DFT results

[DFT (PBEsol)] Sc₇Ge₂Te₂ (space group Imm2, no. 44), Te_Ge× defect, 33-atom cell: DOS within ~0.4 eV of E_F = 1.026 states/eV per atom
[SG4] ordered Al₀.₇₅In₀.₂₅O (space group Amm2, no. 38): CBM effective mass = 0.97 mₑ
[hybrid DFT (HSE06)] ZrNb₅N₆ (space group R32, no. 155), Va_Nb× defect (site 2 of 2), 48-atom cell, from the pure elements (remark: doubtful: it includes the strain energy of another functional's geometry): E_f = 2.19 eV
[DFT (r2SCAN)] Mg₁₄MnBi (space group P-6m2, no. 187), Va_Mg× defect (next to 12 Mg), 32-atom cell: average nearest-neighbor outward relaxation at the defect site = -0.025 Å, maximum atomic displacement in the host lattice = 0.074 Å
[hybrid DFT (HSE06)] SrNiCu2Ga4 (space group R-3m), (10-10) surface, 5.9 Å film: DOS within ~0.2 eV of E_F = 0.294 states/eV per atom
[DFT (PBEsol)] BaN3Cl (space group P21/m): computed direct band gap = 4.264 eV
[PET-OMat-S (machine-learned potential)] Ti₄NbCo₅ (space group P4/mmm, no. 123): K_0 = 159 GPa
[MVS] AgBC₄P₃N (space group R3m, no. 160) (remark: doubtful): CBM effective mass = 2.04 mₑ
[DFT (PBEsol)] Sc₃TaNb₂C₆ (space group C2/m, no. 12), (010)-oriented surface, 9.5 Å film: work function Φ = 3.55 eV
[PET-OMAD-S+D3(BJ) (machine-learned potential)] AlGa4P2As3 (space group Cm): K_0 = 76 GPa
[HISS] Zr₄NS (space group I4₁md, no. 109), (110)-oriented surface, 8.4 Å film: work function Φ = 3.05 eV
[DFT (r2SCAN)] In₃Al₃As₂Sb₄ (space group Cm, no. 8), Te_Sb defect (site 4 of 4), 25% Te: computed maximum gap around the Fermi energy = 0.212 eV, computed energy separation between the highest filled and lowest empty states = 0.000 eV
[PET-OMAD-S (machine-learned potential)] ordered Cd₀.₄Zn₀.₆S₀.₂Se₀.₈ (space group C2, no. 5): average volume per atom = 23.8 Å^3/atom
[DFT (PBEsol)] ordered Hg₀.₅Zn₀.₅C₂N₂Se₂ (space group I-4, no. 82), B_C defect, 1 in 8: energy of substitution = 0.77 eV
[DFT (r2SCAN)] CaMn₂NAs (space group Cmcm, no. 63): lattice parameter along the a axis = 3.763 Å, unit cell dimension b = 11.66 Å, length of lattice vector c = 7.258 Å
[vdW-DF-cx] FeCu₃O₆ (space group Cmmm, no. 65), N_O defect (4-fold site), 1 in 18 (remark: not the ground state; doubtful: it includes the strain energy of another functional's geometry): energy of substitution = 2.63 eV